| compound | space group | case | functional | remark | result |
|---|---|---|---|---|---|
| the reaction HCOOH* → COOH* + H* on Mo(110) precovered with 4.5 N(CH3)2 per nm² | - | 1.12 nm² cell | rev-vdW-DF2 | this method missed its lab check on clean surfaces' barriers; the layer rearranges into a higher form than its reference, and a lower one may exist | intrinsic activation energy of the surface step, from the adsorbed reactant 0.25 eV; E_a of the reverse step, with the products adsorbed apart as the reference 0.95 eV; ΔΔE_TS (covered − clean, each vs. gas phase) 0.55 eV |
| indium zinc oxide (amorphous, 5 In per 1 Zn) | - | O atom (of a hydroxyl; neighbours In at 2.24 Å (which has 6 O), In at 2.27 Å (6 O), In at 2.33 Å (6 O); H at 1.007 Å; 1.01 Å from the defect) at interstitial H (charge +1; as a hydroxyl; nearest metals Zn at 2.2 Å, In at 2.5 Å, In at 2.5 Å, Zn at 2.7 Å and In at 2.8 Å) | LAK with a full core hole on r²SCAN geometries | such values missed their lab check; a learned potential made the glass | oxygen K-edge absorption threshold shift ΔE relative to the same atom in the absence of the defect 2.07 eV; centre-of-gravity shift of the O K-edge absorption spectrum with respect to the same atom in the defect-free cell 1.45 eV |
| gaseous nitrous oxide (N2O) | - | N atom (bonded to N and O), molecule in vacuo | all-electron r²SCAN ΔSCF on r²SCAN+rVV10 geometries | - | N 1s binding energy shift relative to N bonded to 3 H in gas-phase NH₃ 7.03 eV |
| α-cristobalite SiO2(101) with 4.9 single silanols per nm² | - | band of the O-H stretch of hydrogen-bonded OH bonded to Ge (one mode per cell) at the reacting site after the step Ge-O-H* + HfCl4 → Ge-O-HfCl3* + HCl (earlier: GeCl4 binds at O-H and loses Cl as HCl, then H2O replaces the grafted group's Cl with OH, releasing HCl (three times)), 1.6 nm² cell | DFT (PBEsol) | not checked against measurements; the product may have lower forms; rough, from few k-points | per-cell infrared absorption intensity summed over x and y in the surface plane 1500 km/mol |
| F-terminated Si(100)-(2×1) (one F per dimer atom) | - | Si atom (in C6H15O3Si; bonded to 3 O, and to F of the surface) of reacted Si(OEt)4 (split into C6H15FO3Si (with F from the slab, with no bond to the surface) and C2H5O (on Si)), surface coverage 0.85 nm⁻² | PBEsol ΔSCF on r²SCAN+rVV10 geometries | not checked against measurements; other products may be lower | core-level Si 2p3/2 binding-energy shift (relative to Si bonded to 4 O in gaseous Si(OEt)4) 0.52 eV |
| the aqueous cleavage of the Si-O bond of Si(CH2Cl)(CH3)2-OSiH3 (a cluster model of a silylated oxide or low-k film) by acid hydrolysis with H3O⁺ | - | 3 further explicit waters, etchant at 1 mol/L, direct path with no adduct | ωB97M-V/SMD//B3LYP-D4 | this method missed its lab check; probably too high, as the hydronium must stay beside the bond | ΔG‡ at 25 °C (maximum rise in G from the reactants or any prior minimum) 96.9 kJ/mol; log10 of the Eyring rate constant per bond (s⁻¹) at 25 °C and 1 M etchant -4.2; log10 of the bimolecular Eyring rate constant per bond (L mol⁻¹ s⁻¹, 25 °C, dilute limit) -4.2 |
| WCl5 adsorbed on amorphous Al2O3 with 7.2 F per nm² | - | coverage 0.90 per nm², intact | r²SCAN+rVV10 | partly dissociated, with a bond stretched by over 18%; one small patch, and a learned potential made the glass; the surface is metastable, as it has a lower form; a bond of the surface opens | distortion energy of the surface on adsorption 8.23 eV; adsorbate contribution to the deformation energy 3.27 eV; adsorbate-surface interaction energy E_int at the adsorbed geometry -13.68 eV; E_ads,nl (nonlocal dispersion part of the adsorption energy) -0.55 eV; adsorption-induced change in zero-point energy 0.04 eV; highest harmonic wavenumber of the adsorbate 578 cm^-1 |
| the aqueous oxidation of the Si-Ge bond of SiH3-GeH3 (a cluster model of SiGe) by H2O2 with NH3 | - | 3 further explicit waters, etchant at 1 mol/L, its parts already together, multistep oxidation | ωB97M-V/C-PCM//B3LYP-D4 | this method missed its lab check; ωB97M-V's barriers for Ge and SiGe are far above those from measured etch rates | ΔG‡ at 25 °C (maximum rise in G from the reactants or any prior minimum) 83.7 kJ/mol; per-bond log10 TST rate (rate in s⁻¹) for 1 M preassociated etchant at T = 25 °C -1.9 |
| Cu on Si's site near the interface of pseudomorphic Si0.75Ge0.25 on Si(001) | - | 2.0 Å into the Si0.75Ge0.25 from interface 1, at a site bonded to 4 Si | HISS | one site in one model | spacing of the (q/q−1) and (q+1/q) charge transition levels, U_eff = ε(q/q−1) − ε(q+1/q), at q = 0 0.36 eV; spacing of the (q/q−1) and (q+1/q) charge transition levels, U_eff = ε(q/q−1) − ε(q+1/q), at q = -1 0.52 eV; spacing of the (q/q−1) and (q+1/q) charge transition levels, U_eff = ε(q/q−1) − ε(q+1/q), at q = -2 0.45 eV |
| rhombohedral PZT 50/50 (Pb₂ZrTiO₆) | R3m, no. 160 | substitutional Pt impurity at the Ti site (Pt_{Ti}) | r²SCAN with HSE06 band edges | spin-orbit coupling matters here, and is left out; less sure for a partly filled d or f shell; may be too deep; the host's gap is unsure | (0/-2) level relative to the valence band maximum 2.74 eV; (0/-2) level's depth below the conduction band minimum 1.14 eV |
| indium zinc oxide (amorphous, 1 In per 2 Zn) | - | Zn atom (bonded to 4 O; 3.30 Å from the defect) at interstitial H (charge +1; as a hydroxyl; nearest metals Zn at 2.4 Å, Zn at 2.5 Å, Zn at 2.6 Å, In at 2.7 Å and Zn at 3.0 Å) | DFT (r2SCAN) | not checked against measurements; a learned potential made the glass; without the cell's charged background, about 0.2 eV higher per unit of positive charge; with the core hole its sign may differ | initial-state Zn 1s core-level shift (CLS) from the mean Zn binding energy in the defect-free film -0.40 eV; Zn 1s binding energy shift in the initial-state approximation, relative to the same atom without the defect 0.04 eV |
| the aqueous cleavage of the Ge-Si bond of Ge(SiH3)2(OH)-SiH3 (a cluster model of SiGe) by OH⁻ with N(CH3)4⁺ | - | 3 further explicit waters, etchant at 1 mol/L, its parts already together, associative path | r²SCAN-D4/SMD//B3LYP-D4 | this method missed its lab check; ωB97M-V's barriers for Ge and SiGe are far above those from measured etch rates | ΔG‡ at 25 °C (maximum rise in G from the reactants or any prior minimum) 87.7 kJ/mol; per-bond log10 TST rate (rate in s⁻¹) for 1 M preassociated etchant at T = 25 °C -2.6 |
| cubic rhodium (Rh) | Fm3̄m, no. 225 | one-dimensional strain normal to (110), laterally clamped | RPBE | past the first instability in r2SCAN | true tensile stress at 30% strain 29.8 GPa; true tensile stress at 33% strain 30.0 GPa; true tensile stress at 36% strain 30.2 GPa; true tensile stress at 39% strain 30.3 GPa; true tensile stress at 42% strain 30.5 GPa; true tensile stress at 45% strain 30.5 GPa |
| amorphous InGaZnO_x (In/Ga/Zn molar ratio 2/1/3) | - | O atom (neighbours Zn at 1.96 Å (which has 4 O), In at 2.09 Å (5 O), In at 2.13 Å (6 O), In at 2.40 Å (6 O)), non-defective cell, melt-quench realization 6, spectrum broadened by 1 eV, photon energies calibrated using the experimental ZnO peak | r²SCAN with half a core hole | not checked against measurements; a learned potential made the glass | O K-edge XAS peak cross-section (1st of 3 peaks) 0.70 Mb; O K-edge XAS intensity at the top of peak 2 of 3 (as a cross section) 1.13 Mb; photoabsorption cross-section σ at the 3rd of 3 O K-edge peaks 0.45 Mb |
| YAG garnet | - | substitutional Au impurity at the Al site (Au_{Al}), Wyckoff 24d, CN = 4 (O), d_avg = 1.77 Å | DD-RSH-CAM | this charge state isn't settled | r_min(Au–O), charge state q = +4 1.91 angstrom; off-center displacement of Au (charge state +4) 1.14 angstrom; r_min(Au–O), charge state q = +1 1.89 angstrom; off-center displacement of Au (charge state +1) 0.79 angstrom; r_min(Au–O), charge state q = 0 1.89 angstrom; off-center displacement of Au (charge state 0) 0.77 angstrom |
| gas-phase formation of Nb(NH₂NH)(CH₃)₃Cl and HCl from Nb(CH₃)₃Cl₂ and N₂H₄ by protonolysis | - | - | ωB97M-V//ωB97X-D3(BJ) | this method missed its lab check on transition metals' reaction enthalpies | H(products) − H(reactants) at 298 K 6.9 kJ/mol; reaction free energy ΔG at 100 °C and 1 bar 18.2 kJ/mol; reaction free energy ΔG at 200 °C and 1 bar 20.2 kJ/mol; reaction free energy ΔG at 300 °C and 1 bar 21.7 kJ/mol; reaction free energy ΔG at 400 °C and 1 bar 23.0 kJ/mol |